DFT results

FeMn4Cr5H10(210) surface (space group P4/m) by DFT-r2SCAN -> work function Φ 3.94 eV
Cr3Si-type triniobium aluminide(211) surface by DFT-PBEsol -> work function Φ 4.00 eV
Fe3Ge(111) surface (space group I4/mmm) by DFT-r2SCAN -> work function Φ 4.26 eV
SnRu2Lu(210) surface (space group Fm-3m) by DFT-r2SCAN -> work function Φ 3.95 eV